Computed values

| crystal | case | theory | remark | transition level above valence band of monolayer WS2 (-1/-2) [eV] |
|---|---|---|---|---|
| S vacancy near the a-HfO2/monolayer-WS2 interface | 1.5 Å into the monolayer WS2 from interface 2, at a site bonded to 3 W | HISS | one site in one model; one charge is only metastable; the same calculation in HSE06 missed its lab check | 2.29 |